Computed values

Compound; Symmetry; Case; Theory; Remark; Surface formation energy [J m-2]; experimental value
wurtzite CdTe(101̄0) surface; P6₃mc; 12.1 Å film; PW91; doubtful: it includes the strain energy of another functional's geometry; 0.22; -
TaNb₂HfC₃(112̄0) surface; R3m; 6.3 Å film; GGA-PBE; -; 3.00; -
4H-Ag(0001) surface; P6₃/mmc; 16.3 Å film; GGA-PBEsol; -; 1.00; Ag (Fm-3m): mean surface energy = 1.14 J/m²
Si₂CGe(112̄0) surface; R3m; 10.1 Å film; GGA-PBEsol; -; 0.54; -